Formula & Symmetry & Method & Volume [Å³/atom] \\
\hline
TaVSi & P4/nmm, No. 129 & r2SCAN & 14.5 \\
NpZrO$_{3}$ & Pmc2$_{1}$, No. 26 & r2SCAN+U & 13.4 \\
Y$_{6}$AgTe$_{3}$Se$_{2}$ & C2/m, No. 12 & r2SCAN+rVV10 & 26.8 \\
Cs$_{2}$PbCu$_{2}$Cl$_{6}$ & C2/m, No. 12 & r2SCAN+rVV10 & 29.9 \\